diamond cubic silicon (Fd-3m), Cr_{i}-Ga_{Si} complex, charge 0, spin 5/2, about C3v symmetry, nucleus: Si with 4 Si at 2.32 to 2.42 Å and 1 Cr at 2.50 Å, 2.5 Å from the atom with the most spin, mean of 3 alike by DD-PBE0 on HSE06 geometries (remark: the isotropic part lacks core polarization) => isotropic ²⁹Si hyperfine coupling a 7.79 MHz, axial ²⁹Si hyperfine coupling b (A∥ = a + 2b) 0.86 MHz
amorphous Ga-Zn oxide (Ga:Zn = 5:1), O atom (bonded to 3 Ga; 2.84 Å from the defect) at interstitial H (charge +1; as a hydroxyl; nearest metals Ga at 2.3 Å, Ga at 2.4 Å, Ga at 2.5 Å, Ga at 2.6 Å and Ga at 3.4 Å) by r²SCAN (remark: such values missed their lab check; a learned potential made the glass; includes a lasting rearrangement of the glass) => quadrupole coupling C_Q of ¹⁷O 5.90 MHz, field-gradient asymmetry η 0.35